First-principles data

* BaTi8S16 (P-3m1): r²SCAN+rVV10 interband imaginary permittivity ε″ at 3 eV 3.6, interband imaginary permittivity ε″ at 5 eV 8.4
* Sc₃ZnAl₃Si₂ (P-62m, hexagonal): r2SCAN meta-GGA interband imaginary permittivity ε″ at 0.5 eV 29, interband imaginary permittivity ε″ at 0.75 eV 34, interband imaginary permittivity ε″ at 1 eV 30, interband imaginary permittivity ε″ at 1.25 eV 30, interband imaginary permittivity ε″ at 1.5 eV 26, interband imaginary permittivity ε″ at 2 eV 24